First-principles data

SrMnGa2O6 (No. 131)
functional: r2SCAN+U
max. atomic moment: 2.57 Bohr magnetons
saturation magnetization: 0.00 T
energetic preference for ferromagnetism over the lowest-lying alternative ordering: -11 meV per magnetic atom

MnAlOsO6 (No. 113)
functional: r2SCAN meta-GGA
maximum altermagnetic spin splitting: 0.31 eV
mean altermagnetic spin-splitting energy ⟨ΔE⟩: 0.069 eV
energy of the lowest non-altermagnetic order relative to the lowest altermagnetic order: 14.8 meV per magnetic atom